First-principles data

α-cristobalite SiO2(101) with 4.9 single silanols per nm², C atom (in C2H7O2Si; bonded to 3 H and Si; one of 2 alike) of the adsorbed product of the step O-SiMe2(NMe2)* + H2O2 → O-SiMe2(OOH)* + HNMe2 (earlier: SiMe2(NMe2)2 binds at O-H and loses NMe2 as HNMe2), coverage 0.61 per nm²
functional: PBEsol ΔSCF on r2SCAN+rVV10 geometries
remark: its lab check passed, but had no case like this; the product may have lower forms
binding energy Eb of the carbon 1s level with respect to the vacuum level of the surface without adsorbates (calibrated to one measured line): 290.04 eV

step in which adsorbed CH2C and adsorbed O react to give adsorbed CHC and adsorbed OH on Ni(111)
functional: RPBE//rev-vdW-DF2
remark: not checked against measurements
reaction energy with each species adsorbed separately: 0.34 eV

hydroxylated anatase TiO2(001), with 4.7 terminal OH per nm², etch step *Ti + *OH + HF(g) + NH3(g) → *Ti-F + H2O(g) + NH3(g) (HF turning OH into H2O, with NH3 as the proton's relay), 1.28 nm² cell
functional: RPBE//r2SCAN+rVV10
remark: not checked against measurements
net reaction energy including product desorption, relative to the separated reactants: -0.53 eV
lowest reaction energy found among the sites, separated reactants to separated products: -0.53 eV

W (Im-3m), N migration by the interstitial mechanism
functional: r2SCAN
remark: this method missed its lab check on diffusivities
activation barrier for 3D migration neglecting zero-point vibrational energy: 0.85 eV
ZPE-corrected migration barrier for 3D diffusion: 0.83 eV